1. C8H2Cl4O4 [C2/m], at 4.5 GPa: DD-RSH-CAM calculated minimum direct energy gap 5.612 eV